PBEsol on HSE06 geometries predicts that Fe substituting for Al (FeAl) in AlN (charge -1, spin 2, about Cs symmetry, nucleus: Al with 4 N at 1.84 to 1.91 Å, 3.1 Å from the atom with the most spin, mean of 2 alike) (remark: not a gapped ground state in this method; the isotropic part lacks core polarization) has an isotropic ²⁷Al hyperfine coupling a of 3.74 MHz and an axial ²⁷Al hyperfine coupling b (A∥ = a + 2b) of 0.64 MHz.